DFT results

α-cristobalite SiO2(101) with 4.9 single silanols per nm², band of the Si-O stretch of OH bonded to Si (mixed with the bend of OH bonded to Si; motion of the slab's own bonds; the lower in wavenumber of 2 such; 2 modes per cell) at the reacting site before the step O-MoOCl3* + H2O → O-MoOCl2(OH)* + HCl (earlier: MoOCl4 binds at O-H and loses Cl as HCl), 1.6 nm² cell
functional: DFT-PBEsol
remark: such values missed their lab check in r2SCAN+rVV10; less sure, as it couples to atoms that were held
harmonic wavenumber (intensity-weighted mean): 863 cm-1